Computed values

compound, space group, theory, remark, result, experiment
BaCaCuIn, R3m, r2SCAN, -, density 4.140 g/cm³; mean distance to the nearest neighbour 3.016 Å; lattice constant a 4.666 Å; lattice constant c 22.70 Å; mean distance from the In site to its 3 nearest neighbours 2.694 Å, -
MnO3Pb2, Immm, r2SCAN, not the ground state, density 9.216 g/cm³; mean distance to the nearest neighbour 2.173 Å; lattice constant a 3.628 Å; lattice constant b 3.894 Å; lattice constant c 13.20 Å; mean distance from the Pb site to its 7 nearest neighbours 2.671 Å, -
In2PdRhTi2Zn2, P-4m2, r2SCAN, -, density 8.583 g/cm³; mean distance to the nearest neighbour 2.737 Å; lattice constant a 4.505 Å; lattice constant c 6.344 Å; mean distance from the Rh site to its 8 nearest neighbours 2.744 Å, -
V3ReW2P6, P-31m, r2SCAN, -, density 9.024 g/cm³; mean distance to the nearest neighbour 2.394 Å; lattice constant a 5.489 Å; lattice constant c 6.294 Å; mean distance from W to its 6 nearest neighbours 2.451 Å; mean distance from Re to its 6 nearest neighbours 2.448 Å, -
ordered Ga0.25In0.75P0.25As0.75, Cm, HSE06, -, density 5.282 g/cm³; mean distance to the nearest neighbour 2.520 Å; lattice constant a 13.95 Å; lattice constant b 4.205 Å; lattice constant c 7.286 Å; β of the conventional cell 99.85 °, -
AsAu2PSe8, C2, r2SCAN, -, density 5.683 g/cm³; mean distance to the nearest neighbour 2.347 Å; lattice constant a 9.270 Å; lattice constant b 7.821 Å; lattice constant c 9.261 Å; β of the conventional cell 99.97 °, -
As2Ge2NbTi, P4mm, r2SCAN, -, density 7.187 g/cm³; mean distance to the nearest neighbour 2.641 Å; lattice constant a 3.564 Å; lattice constant c 7.928 Å; mean distance from the Ge site to its 8 nearest neighbours 2.636 Å, -
ordered Rb0.5K1.5NaSb, P3m1, HSE06, -, density 2.632 g/cm³; mean distance to the nearest neighbour 3.466 Å; lattice constant a 5.649 Å; lattice constant c 11.24 Å; mean distance from the Sb site to its 3 nearest neighbours 3.262 Å, -
GeRh2, P-62m, r2SCAN, -, density 10.74 g/cm³; mean distance to the nearest neighbour 2.434 Å; lattice constant a 6.274 Å; lattice constant c 3.787 Å; mean distance from the Rh site to its first shell of neighbours 2.691 Å, "GeRh2 (PbCl2 type, Pnma): density = 11.4 g/cm³ (pycnometry)"
Al3MoY2, R-3m, r2SCAN, -, density 4.888 g/cm³; mean distance to the nearest neighbour 2.898 Å; lattice constant a 5.580 Å; lattice constant c 13.40 Å; mean distance from the Y site to its 16 nearest neighbours 3.287 Å, -
Fe2CoZn, P4mm, r2SCAN, -, density 8.205 g/cm³; mean distance to the nearest neighbour 2.477 Å; lattice constant a 2.984 Å; lattice constant c 5.363 Å; mean distance from the Fe site to its first shell of neighbours 2.598 Å, -
ordered LiI0.5Br0.5, I-42d, r2SCAN, -, density 3.184 g/cm³; mean distance to the nearest neighbour 2.604 Å; lattice constant a 6.128 Å; lattice constant c 12.26 Å; mean distance from I to its 4 nearest neighbours 2.768 Å, -
C2SiW, R3m, r2SCAN, -, density 8.433 g/cm³; mean distance to the nearest neighbour 1.930 Å; lattice constant a 3.099 Å; lattice constant c 16.75 Å; mean distance from the W site to its 4 nearest neighbours 2.052 Å, -
ordered SnSe0.25Te0.75, P4/mmm, r2SCAN, -, density 6.244 g/cm³; mean distance to the nearest neighbour 3.101 Å; lattice constant a 4.450 Å; lattice constant c 12.58 Å; mean distance from the Sn site to its 6 nearest neighbours 3.146 Å, -
AlCu5, Cmmm, r2SCAN, -, density 8.045 g/cm³; mean distance to the nearest neighbour 2.540 Å; lattice constant a 3.626 Å; lattice constant b 10.78 Å; lattice constant c 3.639 Å; mean distance from the Cu site to its 12 nearest neighbours 2.559 Å, -
AgMo5NbPt, Pmm2, r2SCAN, -, density 11.41 g/cm³; mean distance to the nearest neighbour 2.559 Å; lattice constant a 5.022 Å; lattice constant b 5.035 Å; lattice constant c 5.039 Å; mean distance from the Ag site to its 12 nearest neighbours 2.821 Å, -